compound, case, functional, remark, result
adsorbed N2O → adsorbed NO + adsorbed N on Ru(0001) bearing 3.1 Me-amd ligands per nm², "1.59 nm² cell, Me-amd: N,N'-dimethylacetamidinate", harmonic transition-state theory on rev-vdW-DF2, "this method missed its lab check on clean surfaces' barriers; the layer rearranges into a higher form than its reference, and a lower one may exist", "lg(k_rev/s⁻¹) at 300 °C, site-normalised, unit coverages -8.3"
surface reaction SiF3N(CH3)2* → N(CH3)2* + SiF3* on tetragonal MoSi2(110) (Mo/Si termination), -, harmonic transition-state theory on RPBE//rev-vdW-DF2, DFT didn't follow the whole path, "lg(k_rev/s⁻¹) at 300 °C, site-normalised, unit coverages -0.9; log10 of the reactive sticking probability at 300 °C -15.2"
reaction Al(hfac)* → Al* + hfac* on Al/Cu-terminated θ-CuAl2(101), hfac: hexafluoroacetylacetonate, harmonic transition-state theory on optB88-vdW//rev-vdW-DF2, the same calculation in rev-vdW-DF2 missed its lab check on barriers; the surface itself rearranges; a much lower path may exist, "lg(k_rev/s⁻¹) at 300 °C, site-normalised, unit coverages 6.9"
the reaction Ir(cyclo[C(CH2)CHCHCHCH])(chd)* → Ir(chd)* + cyclo[C(CH2)CHCHCHCH]* on Ir(100), "chd: 1,3-cyclohexadiene", harmonic transition-state theory on RPBE//rev-vdW-DF2, "the barrier may be far too high, as the path may not begin at the reactant's lowest pose", "lg(k_rev/s⁻¹) at 300 °C, site-normalised, unit coverages -6.9"
reaction Ti(cyclo[CCHCHCHCH])(CH3)2(Cp)* → Ti(CH3)2(Cp)* + cyclo[CCHCHCHCH]* on Si/Ti-terminated Ti5Si3(0001), -, harmonic transition-state theory on RPBE//rev-vdW-DF2, the program warned about an electronic state, "lg(k_rev/s⁻¹) at 300 °C, site-normalised, unit coverages -9.9"
bond cleavage in Ta(CH3)2(NH3)Cl2* yielding Ta(CH3)2(NH2)Cl2* + H* on ε-TaN(10-11) terminated by N atoms, -, harmonic transition-state theory on rev-vdW-DF2, this method missed its lab check on barriers; a bond is so stretched that an adsorbate may be little more than its pieces; further bonds break past the saddle, "lg(k_rev/s⁻¹) at 300 °C, site-normalised, unit coverages -5.7"
reaction Si3H8* → SiH3SiH2SiH2* + H* on Si-terminated MnP-type RhSi(011) (axes b < a < c) precovered with 4.4 CH2CHCH2 per nm², slab cell with a surface area of 1.58 nm², harmonic transition-state theory on RPBE//rev-vdW-DF2, "a bond is so stretched that an adsorbate may be little more than its pieces; the layer rearranges into a higher form than its reference, and a lower one may exist", "lg(k_rev/s⁻¹) at 300 °C, site-normalised, unit coverages -8.4"
reaction SiH3CH3* → CH3* + SiH3* on Co/Si-terminated CoSi(100) precovered with 3.2 Me-amd per nm², "1.56 nm² cell, Me-amd: N,N'-dimethylacetamidinate", harmonic transition-state theory on r2SCAN+rVV10//rev-vdW-DF2, the same calculation in rev-vdW-DF2 missed its lab check on clean surfaces' barriers; the layer has a lower arrangement that the search missed; the slab's lower magnetic state isn't used, "lg(k_rev/s⁻¹) at 300 °C, site-normalised, unit coverages 0.3; log10 of the reactive sticking coefficient at 300 °C, neglecting site blocking by the layer -9.6"
the reaction NH* + O* → OH* + N* on Si-terminated CoSi2(111) precovered with 9.9 N per nm², 1.12 nm² cell, harmonic transition-state theory on r2SCAN+rVV10//rev-vdW-DF2, "the same calculation in rev-vdW-DF2 missed its lab check on clean surfaces' barriers; the surface itself rearranges; the layer rearranges into a higher form than its reference, and a lower one may exist; the program warned about an electronic state; may include a further rebuilding of the surface", "lg(k_rev/s⁻¹) at 300 °C, site-normalised, unit coverages 11.0"
*N2O → *NO + *N on Mo(110) predosed with chlorine to 8.9 atoms nm⁻², slab cell with a surface area of 1.12 nm², harmonic transition-state theory on rev-vdW-DF2, "this method missed its lab check on clean surfaces' barriers; the layer rearranges into a higher form than its reference, and a lower one may exist", "lg(k_rev/s⁻¹) at 300 °C, site-normalised, unit coverages -4.3; log10 of the reactive sticking coefficient at 300 °C, neglecting site blocking by the layer 0.0"
Hf(NH3)Br3* dissociation into HfBr3* and NH3* on the Hf/N-terminated HfN(100) surface, -, harmonic transition-state theory on RPBE//rev-vdW-DF2, a lower minimum than the products' lies just after the saddle, "lg(k_rev/s⁻¹) at 300 °C, site-normalised, unit coverages 7.0"
reaction C2* → 2 C* on Al/Co-terminated CoAl(110) precovered with 14.3 Al per nm², slab cell with a surface area of 0.91 nm², harmonic transition-state theory on RPBE//rev-vdW-DF2, "the surface itself rearranges; the barrier may be too high, as the path starts above the reactants' lowest state", "lg(k_rev/s⁻¹) at 300 °C, site-normalised, unit coverages -0.5"
the reaction H2O2* → 2 OH* on Rh(111) precovered with 6.0 Cl per nm², 1.01 nm² cell, harmonic transition-state theory on rev-vdW-DF2, this method missed its lab check on clean surfaces' barriers; the saddle has no imaginary mode on a rigid slab; the saddle is mainly another motion than the bond's breaking, "lg(k_rev/s⁻¹) at 300 °C, site-normalised, unit coverages -7.1"
reaction Ni(EtCp)2* → Ni(cyclo[C(CHCH3)CHCHCHCH])(EtCp)* + H* on Al-terminated NiAl(100), -, harmonic transition-state theory on RPBE//rev-vdW-DF2, a bond is so stretched that an adsorbate may be little more than its pieces, "lg(k_rev/s⁻¹) at 300 °C, site-normalised, unit coverages -14.9"
reaction cyclo[CH(SiI)CHCHCHCH]* → (Cp)* + SiI* on Si-terminated Mo5Si3(110), -, harmonic transition-state theory on optB88-vdW//rev-vdW-DF2, "the same calculation in rev-vdW-DF2 missed its lab check on barriers; the barrier may be far too high, as the path may not begin at the reactant's lowest pose", "lg(k_rev/s⁻¹) at 300 °C, site-normalised, unit coverages 9.9"
"TiCl* → Ti* + Cl* elementary step on the (110) facet of Al3Ti (Al termination, 5.7 Al(CH3)/nm² precoverage)", slab cell with a surface area of 1.4 nm², harmonic transition-state theory on RPBE//rev-vdW-DF2, "the layer rearranges into a lower form than its reference; an adsorbed state may be short-lived; the layer has a lower arrangement that the search missed; the search may have missed a lower arrangement of the layer; no saddle, and the path may rise further", "lg(k_rev/s⁻¹) at 300 °C, site-normalised, unit coverages 6.9"